compound	symmetry	theory	result
In3AlP2As2	Amm2	DFT-r2SCAN	mass density 4.725 g/cm3; average nearest-neighbor distance 2.498 Å; a-axis length 4.159 Å; b-axis lattice constant 8.350 Å; c 11.80 Å; average of the 4 shortest interatomic distances from the Al site 2.463 Å
cubic Ag1 Cu5	F-43m, #216	DFT-r2SCAN	mass density 9.167 g/cm3; average nearest-neighbor distance 2.522 Å; a-axis length 6.756 Å; average of the 16 shortest interatomic distances from the Ag site 2.833 Å